Q: What does HSE06 give for a substitutional beryllium impurity at the silicon site neighboring the oxygen interstitial in 4H-carborundum (No. 186) (4H, Si(k) site, q = -1, S = 1/2, approx. Cs symmetry)?
A: The summed spin population Σρ(Be) is 0.00 electrons, the summed spin population Σρ(C) is 0.84 electrons, the summed spin population Σρ(O) is 0.08 electrons and the summed spin population Σρ(Si) is 0.07 electrons.